Simulation summary

When a neutral Cu-on-Se antisite (CuSe) in orthorhombic SrScCuSeTe2 [Cmcm] (supercell of 36 atoms) is calculated with HSE06 hybrid DFT (remark: doubtful), the cell spin magnetic moment is 0.250 Bohr magnetons and the maximum spin magnetic moment on a single atom is 0.020 Bohr magnetons.

When a neutral K vacancy (14-fold site) in K5AgO2Cl2 [Cmmm] (30-atom cell) is calculated with r2SCAN meta-GGA, the cell spin magnetic moment is 1 Bohr magnetons and the maximum spin magnetic moment on a single atom is 0.182 Bohr magnetons.

When a neutral B vacancy defect (VB) (site 2 of 2) in tetragonal NpB6 [P4/mmm] (supercell of 28 atoms) is calculated with r2SCAN meta-GGA (remark: doubtful), the cell spin magnetic moment is 0.184 Bohr magnetons and the maximum spin magnetic moment on a single atom is 3.754 Bohr magnetons.

We ran r2SCAN+rVV10 on an In substitutional on Ni (InNi) in cubic NiTl2OsO6 [Fm-3m] (1-in-4 replacement) (remark: not the ground state) and found that its cell spin magnetic moment is 7 Bohr magnetons and its maximum spin magnetic moment on a single atom is 1.753 Bohr magnetons.